Within HSE06, the point defect Y_Ca in calcium orthostannate (Pbam, No. 55) (1 in 8) (remark: doubtful: it includes the strain energy of another functional's geometry) is found to have a ΔE_sub of 0.15 eV.